r²SCAN predicts that Ag2FeCuP2O8 (#81) (+3% uniaxial strain along [001]) has a mean atomic volume of 13.5 A^3/atom.
r²SCAN predicts that Tl3GaAlSb5 (#44) has a mean atomic volume of 33.9 A^3/atom.
r²SCAN gives Mn2Al (#139) (-0.5% biaxial strain in the (110) plane) a mean atomic volume of 11.2 A^3/atom.
GGA-PBEsol predicts that MgHg3SeTe3 (#156) (remark: doubtful) has a mean atomic volume of 32.9 A^3/atom.